First-principles data

Calculations on Ir_{Hf} in monoclinic hafnia (N↑ − N↓ equivalent to 0 μB at q = +1 and 1 μB at q = 0) with DD-r²SCAN (remark: the spin is unsure) yield a transition level above valence band (+1/0) of 1.91 eV and a transition level below conduction band (+1/0) of 4.67 eV.